compound  symmetry  system  functional  remark  result
Li2Pt  P6/mmm  relaxed using the r2SCAN functional  HSE06 hybrid DFT  the lattice has imaginary phonons at 295 K in one or more functionals  resistivity–mean free path product for transport along a, constant-λ approximation 25.6 ×10⁻¹⁶ Ω m²; ρ₀λ product along c (constant mean free path approximation) 6.79 ×10⁻¹⁶ Ω m²; ρλ product (constant mean free path, from the direction-averaged conductivity) 13.3 ×10⁻¹⁶ Ω m²
MgAg2Zn  Fm-3m  -  r2SCAN meta-GGA  not checked against measurements  resistivity–mean free path product, constant-λ approximation 8.82 ×10⁻¹⁶ Ω m²
Mg2Rh5GeB2  P4/mbm  r2SCAN structure  DFT (PBEsol)  -  resistivity–mean free path product for transport along a, constant-λ approximation 35.6 ×10⁻¹⁶ Ω m²; ρ₀λ product along c (constant mean free path approximation) 22.6 ×10⁻¹⁶ Ω m²; ρλ product (constant mean free path, from the direction-averaged conductivity) 29.9 ×10⁻¹⁶ Ω m²
Li2PtIn  F-43m  -  r2SCAN meta-GGA  not checked against measurements  resistivity–mean free path product, constant-λ approximation 9.46 ×10⁻¹⁶ Ω m²